Simulation summary

- bare amorphous InGaZnO4, surface In atom (bonded to 4 O, and to Cl of the adsorbate; 1.1 Å below the adsorbate-free surface's top heavy atom) beside intact adsorbed ZnCl2, coverage 0.86 per nm²: HSE06 ΔSCF on r²SCAN+rVV10 geometries (remark: its lab check passed, but had no case like this; one small patch, and a learned potential made the glass; its calibration, in a metal, may not carry over) In 3d5/2 binding energy (referenced to the vacuum level of the adsorbate-free surface, calibrated to one measured line) 450.62 eV